Computed values

1. Sr2YNi2GaO7 in Ima2: r2SCAN+U shear modulus 55.1 GPa, elastic modulus 143 GPa, Poisson's ratio (μ) 0.30, ρ 5.51 g cm⁻³, inverse volume compressibility 116 GPa, universal elastic anisotropy index 0.60
2. CaYZnAl in F-43m: r²SCAN shear modulus 35.8 GPa, elastic modulus 87.3 GPa, Poisson's ratio (μ) 0.22, ρ 3.83 g cm⁻³, inverse volume compressibility 51.7 GPa, universal elastic anisotropy index 0.96
3. Li2Sn(OH)6·2H2O in P21/c: r2SCAN+rVV10 shear modulus 22.0 GPa, elastic modulus 57.4 GPa, Poisson's ratio (μ) 0.30, ρ 2.75 g cm⁻³, inverse volume compressibility 48.5 GPa, universal elastic anisotropy index 1.8
4. cobalt tin antimonide (Co4SnSb12) in Im-3: r²SCAN shear modulus 53.4 GPa, elastic modulus 134 GPa, Poisson's ratio (μ) 0.25, ρ 7.90 g cm⁻³, inverse volume compressibility 90.9 GPa, universal elastic anisotropy index 0.36
5. lanthanum rhodium phosphide (LaRhP) in P63/mmc: r²SCAN shear modulus 36.2 GPa, elastic modulus 98.8 GPa, Poisson's ratio (μ) 0.36, ρ 7.31 g cm⁻³, inverse volume compressibility 117 GPa, universal elastic anisotropy index 0.35
6. calcium platinum germanide (Ca2Pt3Ge2) in C2/m: r²SCAN shear modulus 38.6 GPa, elastic modulus 102 GPa, Poisson's ratio (μ) 0.32, ρ 10 g cm⁻³, inverse volume compressibility 89.6 GPa, universal elastic anisotropy index 1.0
7. MgPd8 intermetallic in I4/mmm: r²SCAN shear modulus 52.6 GPa, elastic modulus 143 GPa, Poisson's ratio (μ) 0.36, ρ 10.8 g cm⁻³, inverse volume compressibility 168 GPa, universal elastic anisotropy index 1.4
8. rubidium barium cerium sulfide (Rb3BaCe2S6) in C2/m: r2SCAN+rVV10 shear modulus 21.7 GPa, elastic modulus 55.1 GPa, Poisson's ratio (μ) 0.27, ρ 3.94 g cm⁻³, inverse volume compressibility 39.0 GPa, universal elastic anisotropy index 0.65
9. VMnRuIr intermetallic in F-43m: r²SCAN shear modulus 114 GPa, elastic modulus 296 GPa, Poisson's ratio (μ) 0.30, ρ 12.1 g cm⁻³, inverse volume compressibility 246 GPa, universal elastic anisotropy index 0.27
10. lanthanum rhodium nitride (LaRhN) in P42/mmc: r²SCAN shear modulus 46.3 GPa, elastic modulus 125 GPa, Poisson's ratio (μ) 0.35, ρ 7.87 g cm⁻³, inverse volume compressibility 135 GPa, universal elastic anisotropy index 2.0
11. Sr2Ni2Ir intermetallic in Immm: r²SCAN shear modulus 30.8 GPa, elastic modulus 79.3 GPa, Poisson's ratio (μ) 0.29, ρ 7.71 g cm⁻³, inverse volume compressibility 55.1 GPa, universal elastic anisotropy index 1.8
12. Pt3AlSi5 in C2/c: r²SCAN shear modulus 43.7 GPa, elastic modulus 121 GPa, Poisson's ratio (μ) 0.38, ρ 8.70 g cm⁻³, inverse volume compressibility 169 GPa, universal elastic anisotropy index 1.4